Calculated properties

Compound & Symmetry & Functional & Longest Co–X distance (X = first-shell neighbor) [Å] \\
\hline
NbCo6Ti5 & Cmmm & DFT-r2SCAN & 3.096 \\